First-principles data

Task: estimate the HSE06 on r2SCAN geometries result for an O atom (bonded to 1 In and 2 Ga; 2.66 Å from the defect) at interstitial H (charge -1; as H on metal; nearest metals Zn at 1.6 Å, Zn at 2.0 Å, In at 2.7 Å, Ga at 2.8 Å and Zn at 3.1 Å) in a-InGaZnO4 (cooling rate 270 K/ps) (remark: such values missed their lab check; a learned potential made the glass; usually not the lowest form at this charge; includes a lasting rearrangement of the glass).
Answer: nuclear quadrupole coupling constant C_Q of ¹⁷O 5.78 MHz